Formula, System, Theory, Remark, Mean energy of the minority-spin In s level in the conduction band (above the valence band edge) [eV], Bottom of the minority-spin In s level in the conduction band (above the valence band edge) [eV], Top of the minority-spin In s level in the conduction band (above the valence band edge) [eV], Filling of the minority-spin In s level in the conduction band [%], Share on In of the minority-spin In s level in the conduction band [%]
ZnSe (F-43m) at 6.25% In occupancy of the Zn site (1.4×10²¹ In atoms per cm³), "periodically doped with neutral impurities, r2SCAN cell parameters from before doping, excluding SOC", LAK on r2SCAN geometries, not checked against measurements; its carriers are neither clearly free nor bound, 3.07, 2.88, 3.14, 0.0, 42